Simulation summary

1. inverse spinel Mg2TiO4 (space group Imma): HSE06 hybrid DFT computed electronic band gap 4.4 eV
2. clinopyroxene MgFeSi2O6 (space group C2/c): HSE06 hybrid DFT computed electronic band gap 3.5 eV